Computed values

## thoreaulite (SnTa2O6)
HSE06 results
energy of formation: -2.58 eV per atom

## NiRh2Bi6 (Pnnm)
r²SCAN results
energy of formation: -0.13 eV per atom

## Hg35CdO35(O3) (P1)
HSE06 results
density: 9.47 g/cm³

## K24Bi7AuCl48 (P-1)
HSEsol results
net moment: 0.00 μB per atom

## Pd6Cu2AsS (P2)
HSE06 results
volume: 14.8 Å³ per atom

## Hf4GaGe (I422), (321) surface
r²SCAN results
surface energy: 2.25 J/m²

## Mn4Co4Ni4GeSi3 (P-43m), neutral Co vacancy
r²SCAN results
change of the net moment by a vacancy: -1.96 μB

## InAlP2 (P-4m2)
r2SCAN+rVV10 results
bulk modulus: 81 GPa

## Na8La10N2S17 (Cm)
r²SCAN results
electronic permittivity by r2SCAN: 5.07

## CaMg(CO3)2 (Pnnm)
r²SCAN results
energy of formation: -2.25 eV per atom
expt.: CaMg(CO3)2 (dolomite, R-3): formation enthalpy -2333 kJ/mol (298.15 K)

## ZrIn (P4/mmm)
r²SCAN results
density: 7.80 g/cm³
energy above competing phases: -34 meV/atom
cohesive energy: 4.48 eV/atom
states at Fermi level: 0.58 per eV per atom

## AcCuSe2 (P21/c)
HSE06 results
theoretical band gap: 1.77 eV